{"formula": "delafossite AlCuO2", "sg": "R-3m", "case": "-1% uniaxial deformation along [0001]", "xc": "LAK", "mean electron effective mass [m_e]": 0.73}
{"formula": "CaSr2NP", "sg": "Imma", "xc": "TASK", "mean electron effective mass [m_e]": 0.40}
{"formula": "Ba4SnBr10 (barium tin bromide)", "sg": "I4/m", "xc": "GLLB-SC", "mean electron effective mass [m_e]": 1.64}
{"formula": "C3H5N3O8", "sg": "Cmc2_1", "case": "8 GPa", "xc": "DFT-LDA", "remark": "doubtful", "mean electron effective mass [m_e]": 6.46}
{"formula": "SnMg3Si2O8", "sg": "C2/m", "case": "ε_biax = -2% in the (100) plane", "xc": "r2SCAN meta-GGA", "mean electron effective mass [m_e]": 1.92}
{"formula": "BiZrSrSbO8", "sg": "Cm", "xc": "AM05", "mean electron effective mass [m_e]": 0.31}
{"formula": "rhombohedral perovskite NbKO3", "case": "(11-20) in-plane biaxial strain of -4.5%, no out-of-plane cell relaxation", "xc": "r2SCAN meta-GGA", "mean electron effective mass [m_e]": 0.43}
{"formula": "C4SeS5", "sg": "Pc", "case": "2 GPa", "xc": "r²SCAN+D3(BJ)-ATM+SOC", "mean electron effective mass [m_e]": 0.81}
{"formula": "GdMgAsO", "sg": "P4/nmm", "xc": "LDA+U+SOC", "mean electron effective mass [m_e]": 0.33}
{"formula": "TlRbK2Cl4 (thallium rubidium potassium chloride)", "sg": "P2/m", "xc": "AM05", "mean electron effective mass [m_e]": 0.69}
{"formula": "RuO4 (ruthenium oxide)", "sg": "C2/c", "case": "1 GPa", "xc": "rev-vdW-DF2", "mean electron effective mass [m_e]": 2.47}
{"formula": "SrPb5Te6 (strontium lead telluride)", "sg": "C2/m", "case": "in the unit cell of SrCa5Te6", "xc": "r2SCAN meta-GGA", "mean electron effective mass [m_e]": 0.17}
{"formula": "Mg5ZnS2Te4", "sg": "Cm", "xc": "r2SCAN meta-GGA", "mean electron effective mass [m_e]": 0.24}
{"formula": "C2H4S2", "sg": "Pna2_1", "case": "[010], [100] shear strain component = +2.25%", "xc": "rVV10", "remark": "doubtful: the cell may not be fully relaxed", "mean electron effective mass [m_e]": 2.27}
{"formula": "Ca2LaAgSe4 (calcium lanthanum silver selenide)", "sg": "Cmmm", "xc": "DFT (PBEsol)", "remark": "doubtful", "mean electron effective mass [m_e]": 0.55}
{"formula": "MgCdZn2Te4 (magnesium cadmium zinc telluride)", "sg": "Amm2", "xc": "HSE06 hybrid DFT", "mean electron effective mass [m_e]": 0.13}
{"formula": "GeH3BCl5PSi", "sg": "P2_1/m", "case": "1 GPa", "xc": "r²SCAN+rVV10", "mean electron effective mass [m_e]": 1.80}
{"formula": "SiGe", "sg": "I-4", "xc": "DFT (PBEsol)", "remark": "doubtful", "mean electron effective mass [m_e]": 0.26}
{"formula": "C18H15ClF3NO", "sg": "P1", "xc": "rVV10", "remark": "doubtful: the cell isn't fully relaxed", "mean electron effective mass [m_e]": 2.12}
{"formula": "NaIn2Br3 (sodium indium bromide)", "sg": "C2/m", "case": "ordering with C2 symmetry, 50% of pairs unlike", "xc": "DFT (PBEsol)", "remark": "doubtful: it relaxed to a cell whose proportions differ from the given one's by over 8%", "mean electron effective mass [m_e]": 0.37}
{"formula": "Al3Ga3Sb2PAs3", "sg": "Cm", "case": "-3% uniaxial deformation along [100]", "xc": "SCAN", "mean electron effective mass [m_e]": 0.22}
{"formula": "Al2SSe2", "sg": "I4_1md", "case": "-2.4% uniaxial deformation along [110]", "xc": "MGGAC", "mean electron effective mass [m_e]": 0.44}
{"formula": "MgCd3S2Te2", "sg": "Pmm2", "xc": "MN15-L", "mean electron effective mass [m_e]": 0.15}
{"formula": "C6H6N4O2", "sg": "P-1", "case": "ε_biax = -1.5% in the (001) plane", "xc": "HISS", "remark": "doubtful", "mean electron effective mass [m_e]": 2.42}
{"formula": "C20H16Cl4Cu4As4", "sg": "P-1", "xc": "r²SCAN+D3(BJ)", "remark": "doubtful", "mean electron effective mass [m_e]": 4.35}
{"formula": "TaOBr3", "sg": "Aem2", "xc": "rev-vdW-DF2", "mean electron effective mass [m_e]": 2.84}
{"formula": "AuTaBr6 (gold tantalum bromide)", "sg": "R-3", "xc": "DFT (PBEsol)", "mean electron effective mass [m_e]": 0.89}
{"formula": "MnCl2", "sg": "P4/nbm", "xc": "DFT-LDA", "mean electron effective mass [m_e]": 1.07}
{"formula": "HfO2 (hafnium oxide)", "sg": "Pmn2_1", "case": "[100], [010] shear strain component = +1.12%", "xc": "DFT-LDA", "remark": "doubtful", "mean electron effective mass [m_e]": 1.09}
{"formula": "LiNbO3-type SnZnO3", "case": "+1.2% uniaxial deformation along [1-100]", "xc": "HSE06 hybrid DFT", "mean electron effective mass [m_e]": 0.23}
{"formula": "HfScNO2", "sg": "I2_12_12_1", "case": "ε_biax = +1% in the (001) plane", "xc": "mBEEF", "mean electron effective mass [m_e]": 0.71}
{"formula": "TlCdZnAgS4", "sg": "Ama2", "xc": "DFT (PBEsol)", "remark": "doubtful: the gap is so narrow that the bands may be inverted", "mean electron effective mass [m_e]": 0.05}